formula & space group & method & stiffness matrix element C44 [GPa] \\
\hline
Ba3TaTi2O9 & P4/mmm & SevenNet-l3i5 (machine-learned potential) & 89.86 \\